| Formula | Symmetry | Theory | Average net Bader charge per B atom [e] | Average net Bader charge per O atom [e] |
|---|---|---|---|---|
| B6O | Cmcm | r2SCAN | 0.28 | -1.65 |